Calculated properties

With r2SCAN meta-GGA, we obtain for the (11-20) surface plane of NaNCO (space group R3m, #160) (film thickness 5.2 Å) an EA of 1.18 eV. With HSE06 hybrid DFT, we obtain for the (11-20) surface of InGaAlAs3 (space group P3m1) (4.2 Å film) an EA of 3.39 eV. With r2SCAN meta-GGA, we obtain for a (110)-oriented slab of Cd2As2O7 (thickness ≈ 11 Å) an EA of 5.05 eV. With DFT (PBE), we obtain for a 2D sheet of W3S4Se2 (space group Cm, #8) (1 ML) (remark: doubtful) an EA of 3.93 eV. Calculations on the (0 1 0) surface plane of ordered In0.2Ga0.4Al0.4As (space group Cm, #8) (film thickness 6.2 Å) with PBE+D3(BJ) yield an EA of 4.72 eV. Calculations on a 2D sheet of ScGeSbTe4 (space group R3m, #160) (2 monolayers) with rSCAN (remark: doubtful) yield an EA of 4.56 eV. With DFT (PBE), we obtain for the (11-20) surface of Li3As (space group P6/mmm) (6.8 Å film) an EA of 3.28 eV. With r²SCAN+rVV10, we obtain for a 2D sheet of VCrO2Cl2 (remark: doubtful) an EA of 5.59 eV. With DFT (PBEsol), we obtain for the (0001) surface of rhombohedral YOF (space group R-3m) (6.3 Å film) an EA of 1.64 eV. Calculations on the (0 1 0) surface plane of ordered Ge0.5SiSn0.5C (space group Cm, #8) (film thickness 6.9 Å) with r2SCAN meta-GGA yield an EA of 4.56 eV. With HSE06 hybrid DFT, we obtain for a 2D sheet of BiSbSTe2 an EA of 4.23 eV. Calculations on the (0 1 0) surface plane of marcasite-type FeSe2 (space group Pnnm, #58) (film thickness 11.6 Å) with r2SCAN meta-GGA (remark: doubtful) yield an EA of 4.90 eV.